r²SCAN, harmonic gives hexagonal YbHgSn (#186) (element: Hg) a lowest optical phonon at Γ (negative if imaginary) by r2SCAN of 53 cm⁻¹, a highest phonon at Γ without the LO shift by r2SCAN of 137 cm⁻¹, a lowest phonon among the waves that double the cell (negative if imaginary) by r2SCAN of 24 cm⁻¹, a most imaginary phonon (negative, or 0 if there is none) by r2SCAN of 0 cm⁻¹, a top of the phonon spectrum by r2SCAN of 145 cm⁻¹ and a mean phonon frequency by r2SCAN of 84 cm⁻¹.
r²SCAN, harmonic gives tetragonal LiYCu₂O₄ (#123) a lowest optical phonon at Γ (negative if imaginary) by r2SCAN of -114 cm⁻¹, a highest phonon at Γ without the LO shift by r2SCAN of 626 cm⁻¹, a lowest phonon among the waves that double the cell (negative if imaginary) by r2SCAN of -141 cm⁻¹, a most imaginary phonon (negative, or 0 if there is none) by r2SCAN of -141 cm⁻¹ and a top of the phonon spectrum by r2SCAN of 640 cm⁻¹.
r²SCAN, harmonic gives Nb2Sn (Cmcm) (element: Sn) a lowest optical phonon at Γ (negative if imaginary) by r2SCAN of 92 cm⁻¹, a highest phonon at Γ without the LO shift by r2SCAN of 225 cm⁻¹, a lowest phonon among the waves that double the cell (negative if imaginary) by r2SCAN of 59 cm⁻¹, a most imaginary phonon (negative, or 0 if there is none) by r2SCAN of 0 cm⁻¹, a top of the phonon spectrum by r2SCAN of 231 cm⁻¹ and a mean phonon frequency by r2SCAN of 163 cm⁻¹.
r²SCAN, harmonic gives tetragonal LiPtH₂ (#123) a lowest optical phonon at Γ (negative if imaginary) by r2SCAN of 230 cm⁻¹, a highest phonon at Γ without the LO shift by r2SCAN of 1573 cm⁻¹, a lowest phonon among the waves that double the cell (negative if imaginary) by r2SCAN of 62 cm⁻¹, a most imaginary phonon (negative, or 0 if there is none) by r2SCAN of 0 cm⁻¹, a top of the phonon spectrum by r2SCAN of 1828 cm⁻¹ and a mean phonon frequency by r2SCAN of 560 cm⁻¹.
r²SCAN, harmonic predicts that perovskite SrPdH₃ has a lowest optical phonon at Γ (negative if imaginary) by r2SCAN of 130 cm⁻¹, a highest phonon at Γ without the LO shift by r2SCAN of 1034 cm⁻¹, a lowest phonon among the waves that double the cell (negative if imaginary) by r2SCAN of 93 cm⁻¹, a most imaginary phonon (negative, or 0 if there is none) by r2SCAN of 0 cm⁻¹, a top of the phonon spectrum by r2SCAN of 1057 cm⁻¹ and a mean phonon frequency by r2SCAN of 543 cm⁻¹.
r²SCAN, harmonic predicts that Na2SiN2 (Ibam) has a lowest optical phonon at Γ (negative if imaginary) by r2SCAN of 54 cm⁻¹, a highest phonon at Γ without the LO shift by r2SCAN of 891 cm⁻¹, a lowest phonon among the waves that double the cell (negative if imaginary) by r2SCAN of -28 cm⁻¹, a most imaginary phonon (negative, or 0 if there is none) by r2SCAN of -28 cm⁻¹ and a top of the phonon spectrum by r2SCAN of 918 cm⁻¹.
r²SCAN, harmonic gives trigonal CoNiSb₂ (#164) (element: Sb) a lowest optical phonon at Γ (negative if imaginary) by r2SCAN of 144 cm⁻¹, a highest phonon at Γ without the LO shift by r2SCAN of 276 cm⁻¹, a lowest phonon among the waves that double the cell (negative if imaginary) by r2SCAN of 80 cm⁻¹, a most imaginary phonon (negative, or 0 if there is none) by r2SCAN of 0 cm⁻¹, a top of the phonon spectrum by r2SCAN of 277 cm⁻¹ and a mean phonon frequency by r2SCAN of 161 cm⁻¹.
r²SCAN, harmonic predicts that tetragonal FrRb₂SnF₇ (#127) (element: Rb) has a lowest optical phonon at Γ (negative if imaginary) by r2SCAN of 29 cm⁻¹, a highest phonon at Γ without the LO shift by r2SCAN of 572 cm⁻¹, a lowest phonon among the waves that double the cell (negative if imaginary) by r2SCAN of -13 cm⁻¹, a most imaginary phonon (negative, or 0 if there is none) by r2SCAN of -13 cm⁻¹ and a top of the phonon spectrum by r2SCAN of 585 cm⁻¹.
r²SCAN, harmonic gives trigonal NiPtInSb (#156) a lowest optical phonon at Γ (negative if imaginary) by r2SCAN of 116 cm⁻¹, a highest phonon at Γ without the LO shift by r2SCAN of 233 cm⁻¹, a lowest phonon among the waves that double the cell (negative if imaginary) by r2SCAN of 54 cm⁻¹, a most imaginary phonon (negative, or 0 if there is none) by r2SCAN of 0 cm⁻¹, a top of the phonon spectrum by r2SCAN of 238 cm⁻¹ and a mean phonon frequency by r2SCAN of 133 cm⁻¹.
r²SCAN, harmonic gives fluorite-type ScH₂ (#225) (element: Sc) a lowest optical phonon at Γ (negative if imaginary) by r2SCAN of 998 cm⁻¹, a highest phonon at Γ without the LO shift by r2SCAN of 1231 cm⁻¹, a lowest phonon among the waves that double the cell (negative if imaginary) by r2SCAN of 179 cm⁻¹, a most imaginary phonon (negative, or 0 if there is none) by r2SCAN of 0 cm⁻¹, a top of the phonon spectrum by r2SCAN of 1269 cm⁻¹ and a mean phonon frequency by r2SCAN of 811 cm⁻¹.
r²SCAN+rVV10, harmonic predicts that antiperovskite La₃SnC has a lowest optical phonon at Γ (negative if imaginary) by r2SCAN of 77 cm⁻¹, a highest phonon at Γ without the LO shift by r2SCAN of 220 cm⁻¹, a lowest phonon among the waves that double the cell (negative if imaginary) by r2SCAN of 25 cm⁻¹, a most imaginary phonon (negative, or 0 if there is none) by r2SCAN of 0 cm⁻¹, a top of the phonon spectrum by r2SCAN of 407 cm⁻¹ and a mean phonon frequency by r2SCAN of 128 cm⁻¹.
r²SCAN+rVV10, harmonic gives rhombohedral TiS₂ (#166) a lowest optical phonon at Γ (negative if imaginary) by r2SCAN of 131 cm⁻¹, a highest phonon at Γ without the LO shift by r2SCAN of 378 cm⁻¹, a lowest phonon among the waves that double the cell (negative if imaginary) by r2SCAN of -53 cm⁻¹, a frequency of the most imaginary phonon by r2SCAN (negative, or 0 if there is none) of -53 cm⁻¹ and a top of the phonon spectrum by r2SCAN of 399 cm⁻¹.
r²SCAN, harmonic predicts that hexagonal CaAgSb (#186) has a lowest optical phonon at Γ (negative if imaginary) by r2SCAN of 64 cm⁻¹, a highest phonon at Γ without the LO shift by r2SCAN of 218 cm⁻¹, a lowest phonon among the waves that double the cell (negative if imaginary) by r2SCAN of 40 cm⁻¹, a most imaginary phonon (negative, or 0 if there is none) by r2SCAN of 0 cm⁻¹, a top of the phonon spectrum by r2SCAN of 218 cm⁻¹ and a mean phonon frequency by r2SCAN of 116 cm⁻¹.
r²SCAN, harmonic gives LiNi2Si (Fm-3m) (element: Ni) a lowest optical phonon at Γ (negative if imaginary) by r2SCAN of 200 cm⁻¹, a highest phonon at Γ without the LO shift by r2SCAN of 516 cm⁻¹, a lowest phonon among the waves that double the cell (negative if imaginary) by r2SCAN of 148 cm⁻¹, a most imaginary phonon (negative, or 0 if there is none) by r2SCAN of 0 cm⁻¹, a top of the phonon spectrum by r2SCAN of 517 cm⁻¹ and a mean phonon frequency by r2SCAN of 293 cm⁻¹.
r²SCAN, harmonic gives monoclinic Li₃Cu₂SbO₆ (#15) a lowest optical phonon at Γ (negative if imaginary) by r2SCAN of 79 cm⁻¹, a highest phonon at Γ without the LO shift by r2SCAN of 670 cm⁻¹, a lowest phonon among the waves that double the cell (negative if imaginary) by r2SCAN of 50 cm⁻¹, a most imaginary phonon (negative, or 0 if there is none) by r2SCAN of 0 cm⁻¹, a top of the phonon spectrum by r2SCAN of 679 cm⁻¹ and a mean phonon frequency by r2SCAN of 347 cm⁻¹.
r²SCAN, harmonic gives hexagonal Rb₃AgO (#194) (element: Ag) a lowest optical phonon at Γ (negative if imaginary) by r2SCAN of 22 cm⁻¹, a highest phonon at Γ without the LO shift by r2SCAN of 350 cm⁻¹, a lowest phonon among the waves that double the cell (negative if imaginary) by r2SCAN of 6 cm⁻¹, a most imaginary phonon (negative, or 0 if there is none) by r2SCAN of 0 cm⁻¹, a top of the phonon spectrum by r2SCAN of 350 cm⁻¹ and a mean phonon frequency by r2SCAN of 101 cm⁻¹.